First-principles data

We ran DFT (r2SCAN) on La$_3$CaSi$_4$ (space group Amm2) and found that its volume is 25.4 Å³ per atom.

We ran r²SCAN+D4 on BiLiSeS (space group Cmc2$_1$) and found that its formation energy is -0.82 eV per atom.

We ran hybrid DFT (HSE06) on SnBiLiI$_6$ (space group P312) and found that its calculated least direct gap is 1.95 eV.

When TiMoBC (space group Cmcm) is calculated with r²SCAN+rVV10, the volume is 10.3 Å³ per atom.

When LaPbNaI$_3$Br$_3$ (space group P3) is calculated with DFT (PBE), the formation energy is -1.35 eV per atom.

When Ga$_6$MgCaB$_2$ (space group P3m1) is calculated with DFT (r2SCAN), the share of sunlight that a flat surface absorbs is 18 %, the plasmonic quality −ε1/ε2 at 633 nm is 1.02, the reflectance at 633 nm is 82 %, the transmittance of daylight through a film 10 nm thick is 12 % and the contrast of the reflectance between polarisations at 633 nm is 11 points.

We ran r²SCAN+rVV10 on ordered BiI$_{2.5}$Cl$_{0.5}$ (space group Cm) and found that its energy above competing phases is 44 meV/atom.

We ran r²SCAN+rVV10 on Cs2AuF (space group P21/m) and found that its calculated band gap is 2.59 eV.

We ran hybrid DFT (HSE06) on Sc(SO4)Cl (space group P4/nmm) and found that its calculated band gap is 5.88 eV.

When Al$_2$Rb$_2$B$_2$O$_7$ (space group P$\bar{3}$1c) (temperature: 300) is calculated with Boltzmann equation in PET-MAD, on a structure that the potential relaxed and DFT didn't, the mean lattice thermal conductivity at 300 K by the Boltzmann equation in a learned potential is 1.36 W/(m K), the lattice thermal conductivity in its best direction at 300 K by the Boltzmann equation in a learned potential is 1.59 W/(m K), the lattice thermal conductivity in its worst direction at 300 K by the Boltzmann equation in a learned potential is 0.89 W/(m K), the ratio of the best direction's lattice thermal conductivity to the worst's at 300 K by the Boltzmann equation in a learned potential is 1.79, the mean lattice thermal conductivity with one isotope of each element at 300 K by the Boltzmann equation in a learned potential is 1.37 W/(m K) and the mean width of the phonons, as a share of their frequency, at 300 K by the Boltzmann equation in a learned potential is 4.7 %.

We ran hybrid DFT (HSE06) on Cd2AsI (space group I-42d) and found that its calculated least direct gap is 1.52 eV.

We ran DFT (r2SCAN) on AlCuLi (space group P6$_3$/mmc) and found that its width of the hyperbolic range of photon energy is 0.00 eV, its chroma C* is 12, its lightness L* is 83, its redness a* is 12, its yellowness b* is 0.00 and its least plasma energy over polarisations is 6.87 eV.

When Na2ZnO2 (space group P21/c) is calculated with DFT (r2SCAN), the calculated band gap is 2.05 eV.

When CdBa$_2$ (space group I4/mmm) is calculated with rev-vdW-DF2, the net magnetic moment is 0.00 μB per atom.

We ran DFT (r2SCAN) on Ge2SiO6 (space group C2) and found that its formation energy is -2.17 eV per atom.

We ran r²SCAN+D4 on Ge$_2$P$_2$S$_6$ (space group P2$_1$/c) and found that its formation energy is -0.29 eV per atom.